Task: estimate the PBEsol result for substitutional As on the Si site (site 4 of 4) in trigonal ordered Sn0.125Ge0.625Si0.25 [P3m1] (1 out of 12).
Answer: density of states within about 0.4 eV of the Fermi level 0.174 states/eV per atom

Q: What does r²SCAN+SOC give for orthorhombic CuPdRhTi [Pmmm]?
A: The density of states within about 0.4 eV of the Fermi level is 0.377 states/eV per atom.

Task: estimate the WC result for substitutional Pb on the In site (next to 4 Ag and 6 Au) in monoclinic In3Ag2Au3 [C2/m] (1 out of 9).
Answer: density of states within about 0.4 eV of the Fermi level 0.300 states/eV per atom

Task: estimate the HSEsol result for a neutral Ni-on-Pt antisite (5-fold site) in Ca2Pt3NiGe4 [P-4m2] (30-atom cell).
Answer: density of states within about 0.4 eV of the Fermi level 0.377 states/eV per atom